DFT results

Within LAK on r²SCAN geometries, an In atom (bonded to 6 O; to 5 O without the defect; 2.49 Å from the defect) at an O vacancy (charge +2; the missing O was bonded to 2 In and 2 Ga; nearest metals Ga at 2.0 Å, Ga at 2.3 Å, In at 2.5 Å, In at 2.5 Å and Ga at 3.0 Å) in amorphous InGaZnO4 (cooled at 3 K/ps) (remark: such values missed their lab check, which had only other elements; a learned potential made the glass) is found to have a quadrupole coupling C_Q of ¹¹⁵In of -218 MHz.